Simulation summary

According to r2SCAN+rVV10, the reaction Hf* + 4 F* + 4 HCl(g) → Hf vacancy + HfCl4(g) + 4 HF(g) at a top Hf atom (originally bonded to 6 F) on ($\bar{1}$11) surface of HfF$_{4}$ (1.78 nm² cell) (remark: this method missed its lab check on which materials etch) has an overall reaction energy, normalised to the number of atoms removed of 3.72 eV.

At the HSE06 on r2SCAN geometries level, an O atom (bonded to 1 In and 2 Ga; to 2 In and 2 Ga without the defect; 2.75 Å from the defect) at an O vacancy holding one H (charge +1; as H on metal; the missing O was bonded to 2 In and 2 Ga; nearest metals In at 2.1 Å, Ga at 2.2 Å, Ga at 2.4 Å, In at 2.5 Å and Zn at 2.9 Å) in amorphous In-Ga-Zn-O (In:Ga:Zn = 2:3:1) (remark: such values missed their lab check; a learned potential made the glass) shows a NQCC C_Q for ¹⁷O of -4.11 MHz.

According to r2SCAN, a Si dangling bond (backed by one Ge, one O and one Si) with added F near the interface of SiO2 on Si0.5Ge0.5(001) strained to Si (0.7 Å into the Si0.5Ge0.5 from interface 2) (remark: one site in one model; shallow levels aren't counted; a lower structure may be missing) has a stable charge state for E$_{F}$ from E$_{V}$ to E$_{C}$ in Si$_{0.5}$Ge$_{0.5}$ of 0.00 e.

According to r2SCAN, vacancy-assisted lanthanum migration in IrO$_{2}$ (P4$_{2}$/mnm) (on Ir's site, paired with a vacancy of Ir) (remark: a structure wasn't relaxed in its final electronic state) has a net atomic charge of La from Bader analysis, lowest-energy state of 2.18 e, a La magnetic moment in the lowest-energy configuration of 0.03 Bohr magnetons, a relaxation volume in the lowest-energy state of 8.2 Å3 and a closest La-O contact in the lowest-energy structure of 2.18 Å.

At the LC-ωPBE-D3(BJ)/SMD//B3LYP-D4 level, the oxidation of the Ge-Ge bond in the GeH(GeH$_{3}$)(OH)-GeH$_{3}$ cluster (a model for germanium) by H$_{2}$O$_{2}$ in the presence of HCl in aqueous medium (3 further explicit waters, etchant at 1 mol/L, its parts already together, multistep oxidation) (remark: this method missed its lab check; no saddle was found, so a constrained structure stands in for it) shows a ΔG of TS1 for Ge-O bond formation at 25 °C with respect to the separate reactants of 13.4 kJ mol⁻¹.

According to HISS, a C dangling bond (backed by three Si, a C adatom over a second-layer C) with added H near the interface of nitrided SiO2 on the polar faces of 4H-SiC (0.4 Å into the amorphous SiO2 from interface 1, the Si face, (0001), of 4H-SiC against nitrided SiO2) (remark: one site in one model; a lower structure may be missing; a nearby site is lower; a lower state of another sort isn't counted; the same calculation in HSE06 missed its lab check) has a binding energy with respect to free atomic hydrogen (positive when bound) for E$_{F}$ at the valence band edge of 4H-SiC of 2.63 eV.

According to r2SCAN on HSE06 geometries, osmium substituting for silicon in α-quartz SiO$_{2}$ (charge +2, spin 1, about C2 symmetry, nucleus: O with 2 Si at 1.58 to 1.62 Å, 3.95 Å from the atom with the most spin, mean of 2 alike) (remark: the ground state is unsure) has an oxygen-17 quadrupole coupling constant (QCC) of -5.23 MHz and a N↑ − N↓ in the atom's Voronoi cell of 0.007 electrons.

According to harmonic transition-state theory on optB88-vdW//rev-vdW-DF2, CH$_{3}$CH$_{2}$OH* → CH$_{3}$CHOH* + H* on Mo(110) already carrying 1.7 × 10¹⁴ C$_{6}$H$_{6}$/cm² (1.75 nm² cell) (remark: the same calculation in rev-vdW-DF2 missed its lab check on clean surfaces' barriers) has a log10(k$_{1}$/s⁻¹), forward step, T = 200 °C of 6.7, a log10(k$_{1}$/s⁻¹), forward step, T = 300 °C of 7.7, a log10(k$_{1}$/s⁻¹), forward step, T = 400 °C of 8.4 and a log10 of the reverse rate constant in s⁻¹ at 300 °C, per site at unit coverages of 4.4.

At the rev-vdW-DF2//r2SCAN+rVV10 level, the reaction PH3(g) + Cl* → PH2* + HCl(g) (exchange with a surface group; the molecule's H atom bonds to the surface group's Cl atom, and the rest of the molecule stays on the surface) at a surface Ga atom on otherwise clean GaP(001)-(2×4) with mixed dimers (a neighbouring P bears H, 2.36 nm² cell) (remark: not checked against measurements; a lower path may exist; the barrier may be largely the molecule's release from another site) shows an intrinsic activation energy (adsorbed state to transition state) of 1.18 eV, an E$_{TS}$ relative to the separated reactants of 0.55 eV, a back-reaction barrier from the surface-bound products of 0.13 eV and an overall barrier E$_{b}$ (biggest climb from any state to a downstream state, up to and including desorption) of 1.29 eV.

At the r2SCAN on HSE06 geometries level, the fluorine–tungsten complex (F$_\text{O}$–W$_\text{Hf}$) in HfZrO$_{4}$ (Pc) (polar orthorhombic phase, Hf and Zr in alternate (001) planes, charge -1, spin 1, on the O site with 2 Hf and 1 Zr at a mean 2.11 Å, about C1 symmetry) shows a total net spin on fluorine atoms of 0.04 electrons, a total net spin on hafnium atoms of 0.05 electrons, a total net spin on oxygen atoms of 0.40 electrons, a total net spin on tungsten atoms of 1.51 electrons and a total net spin on zirconium atoms of -0.01 electrons.

At the HSE06 level, an interstitial zinc atom in Ge (at the measured lattice, charge +1, spin 1/2, about Td symmetry, nucleus: Ge with 4 Ge at 2.44 to 2.45 Å, 8.5 Å from the atom with the most spin, mean of 12 alike) (remark: probably depends on the cell's size; the isotropic part lacks core polarization) shows a smallest-magnitude principal value of the ⁷³Ge hyperfine tensor of -1.62 MHz, a ⁷³Ge principal hyperfine coupling constant of intermediate magnitude of -1.67 MHz and a principal component of A(⁷³Ge) with the largest absolute value of -1.90 MHz.

At the r2SCAN level, migration of the fluorine interstitial in MoN (Pnma) (at the highest saddle for diffusion in three dimensions, F next to 3 N and 4 Mo, host N displaced off the lattice sites) shows a minimum F-N distance of 1.91 Å, a minimum F-Mo distance of 1.98 Å, a distance from F to the nearest ideal N lattice site (vacant) of 1.05 Å and a site-to-site distance d for the F jump of 3.27 Å.